1. Eu2SiO3Cl2 (I4/m): HSE06 electronic dielectric constant 3.15, index of refraction (n) 1.78, birefringence magnitude 0.041, sub-bandgap reflectance 0.078, electronic part of the polarisability (α_el) 14.7 Å³ per formula unit
2. trirutile Al2TeO6: r2SCAN electronic dielectric constant 3.54, ionic dielectric constant 6.16, index of refraction (n) 1.88, birefringence magnitude 0.071, sub-bandgap reflectance 0.094, electronic part of the polarisability (α_el) 9.48 Å³ per formula unit
3. TlGeS2 (Pnma): r2SCAN and r2SCAN+rVV10 electronic dielectric constant 7.16, ionic dielectric constant 20.7, index of refraction (n) 2.68, birefringence magnitude 0.068, sub-bandgap reflectance 0.208, electronic part of the polarisability (α_el) 16.3 Å³ per formula unit
4. CaTi(PO4)2 (C2/c): r2SCAN electronic dielectric constant 3.44, ionic dielectric constant 9.77, index of refraction (n) 1.85, birefringence magnitude 0.113, sub-bandgap reflectance 0.090, electronic part of the polarisability (α_el) 15.6 Å³ per formula unit